First-principles data

Calculations on VBr$_2$ (vanadium(II) bromide) [P-3m1] (at T = 600 K) with r2SCAN+U+rVV10 yield a median speed (heat carriers along the best direction) of 1.7 km/s and a median lifetime (heat carriers along the best direction) of 6.6 ps.
With r2SCAN+rVV10, we obtain for RbKZn2Sb2 [P-3m1] (at 300 K) a median speed (heat carriers along the best direction) of 1.7 km/s and a median lifetime (heat carriers along the best direction) of 10 ps.